BaMgF₄ (Cmc2₁) by r2SCAN → lowest Γ-point phonon frequency excluding acoustic modes (imaginary reported as negative) 55.33 cm-1, average ε_∞ 2.227, n_avg (long-wavelength limit, mean over directions) 1.492; vs lab value: refractive index = 1.4604 (at 1064 nm, along c)
PH₄Br (P4/nmm) by MACE-MPA-0+D3(BJ) (machine-learned potential) → lowest Γ-point phonon frequency excluding acoustic modes (imaginary reported as negative) 70.98 cm-1
HfZrTi₂S₈ (P3m1), -3% uniaxial strain along [11-20] by MACE-MPA-0+D3(BJ) (machine-learned potential) → lowest Γ-point phonon frequency excluding acoustic modes (imaginary reported as negative) 16.32 cm-1
chalcopyrite CuBSe₂, -4.5% biaxial strain in the (100) plane by HSE06 → lowest Γ-point phonon frequency excluding acoustic modes (imaginary reported as negative) 60.09 cm-1